Computed values

In4Ga3P7 [R3m], Ge substituting for P (site 7 of 7), 1 in 21 / DFT-PBEsol (remark: doubtful: it relaxed to a cell whose proportions differ from the given one's by over 8%) / substitution energy 1.4 eV
tin fluoride (SnF3) [Fm-3m], Pb_Sn (site 2 of 2), substituted fraction x = 1/8 / hybrid DFT (HSE06) (remark: doubtful: it includes the strain energy of another functional's geometry) / substitution energy -0.7 eV
intermetallic Ca5MgGa2 [Fmmm], Cd_Ca (14-fold site), substituted fraction x = 1/20 / r²SCAN+SOC (remark: doubtful: it includes the strain energy of another functional's geometry) / substitution energy 0.1 eV
hafnium cobalt silicide (HfCoSi) [P4/nmm], Cu_Co, substituted fraction x = 1/8 / WC (remark: doubtful: it includes the strain energy of another functional's geometry) / substitution energy 0.9 eV
CdIn2O4 [I41/amd], Co substituting for Cd, 1 in 4 / r²SCAN+rVV10 / substitution energy 0.9 eV
zinc(II) sulfide (ZnS) [Cm], Si_Zn (site 2 of 5), substituted fraction x = 1/15 / DFT (r2SCAN) / substitution energy 3.4 eV
silicon(IV) oxide (SiO2) [P1], Pd_Si (site 2 of 4), substituted fraction x = 1/8 / rSCAN (remark: doubtful: it includes the strain energy of another functional's geometry) / substitution energy 10.8 eV
AlB2-type scandium diboride, Zn_Sc, substituted fraction x = 1/8 / DFT (r2SCAN) / substitution energy 3.6 eV
scandium palladium telluride (ScPd5Te) [P4/mmm], Se_Te, substituted fraction x = 1/4 / MS-PBEl (remark: doubtful: it includes the strain energy of another functional's geometry) / substitution energy 0.5 eV
cesium platinum hydride (Cs3PtH5) [P4/mbm], Rb_Cs (14-fold site), substituted fraction x = 1/12 / PET-OMat-S (machine-learned potential) / substitution energy 0.2 eV
barium platinum boride (BaPt4B4) [I4/m], Ga_B, substituted fraction x = 1/12 / PET-OMat-S (machine-learned potential) / substitution energy 0.1 eV
niobium ruthenium silicide (NbRu3Si2) [P4/mmm], W_Nb, substituted fraction x = 1/4 / hybrid DFT (HSE06) / substitution energy 0.6 eV
calcium iridium oxide (Ca4IrO6) [R-3c], In_Ir, substituted fraction x = 1/4 / r²SCAN+D3(BJ)-ATM (remark: doubtful: it includes the strain energy of another functional's geometry) / substitution energy -1.4 eV
Al2In4N3P3 [Cm], Se_P (next to 2 Al and 2 In), substituted fraction x = 1/9 / r²SCAN+SOC (remark: doubtful: it includes the strain energy of another functional's geometry) / substitution energy -0.7 eV
ordered In0.2Ga0.2Al0.6Sb [P1], Zn_Al (site 3 of 3), substituted fraction x = 1/9 / MACE-MPA-0 (machine-learned potential) / substitution energy 0.2 eV
chalcopyrite cadmium tin diarsenide, Co_Cd, substituted fraction x = 1/8 / MACE-MPA-0 (machine-learned potential) / substitution energy 1.1 eV
titanium cobalt silicide (TiCo6Si6) [P-31m], Sb_Si (site 1 of 3), substituted fraction x = 1/18 / TM (remark: doubtful: it includes the strain energy of another functional's geometry) / substitution energy 2.2 eV
ordered In0.75Al0.25Sb [R3m], Te_Sb (site 4 of 4), substituted fraction x = 1/16 / DFT (r2SCAN) (remark: doubtful) / substitution energy 0.2 eV
silver copper fluoride (AgCuF6) [R-3], Au_Cu, substituted fraction x = 1/4 / SCAN+rVV10 (remark: doubtful: it includes the strain energy of another functional's geometry) / substitution energy -1.3 eV
Rb4AuI2Cl [P2/m], S substituting for Cl, 1 in 4 / DFT (r2SCAN) / substitution energy 3.3 eV
calcium bismuth selenide (Ca2Bi2Se5) [P-3m1], Lu_Ca, substituted fraction x = 1/8 / PBEsol+D3(BJ) (remark: doubtful: it includes the strain energy of another functional's geometry) / substitution energy 1.0 eV
dizirconium silicide (Zr2Si) [I4/mcm], Ti_Zr, substituted fraction x = 1/16 / DFT (r2SCAN) / substitution energy 0.4 eV
Pt3AgCu8 [Pmmm], Au substituting for Cu (site 4 of 5), 1 in 32 / DFT-PBEsol / substitution energy 0.4 eV
cadmium mercury telluride (CdHg2Te3) [Pm], Au_Cd (site 1 of 2), substituted fraction x = 1/4 / hybrid DFT (HSE06) / substitution energy 1.6 eV
UCo2Ge2 [I4/mmm], Ni substituting for Co, 1 in 10 / DFT (LDA) (remark: doubtful: it includes the strain energy of another functional's geometry) / substitution energy 0.0 eV
calcium copper nickel arsenide (Ca3Cu2Ni2As4) [P-3m1], Ti_Ca (next to 6 As and 6 Cu), substituted fraction x = 1/9 / BEEF-vdW (remark: doubtful: it includes the strain energy of another functional's geometry) / substitution energy 2.1 eV
Sc3VRu4 [P4/mmm], Nb substituting for Sc (14-fold site), 1 in 12 / DFT-PBEsol (remark: doubtful) / substitution energy -0.1 eV
ZrGeO4 [I41/a], Li substituting for Zr, 1 in 8 / DFT-PBEsol / substitution energy 11.9 eV
Ga2CuAsSe2 [I-4m2], Cl_Se, substituted fraction x = 1/10 / MACE-MPA-0 (machine-learned potential) / substitution energy 0.0 eV
intermetallic NbCuIn2 [P4/mmm], Ti_Nb, substituted fraction x = 1/8 / optPBE-vdW / substitution energy -0.6 eV
manganese gallium germanide (MnGaGe) [P4/nmm], Co_Ge, substituted fraction x = 1/8 / DFT (r2SCAN) (remark: doubtful) / substitution energy 0.1 eV
calcium nickel indium antimonide (Ca2Ni4InSb3) [C222], Sr_Ca, substituted fraction x = 1/6 / DFT-PBEsol / substitution energy -0.1 eV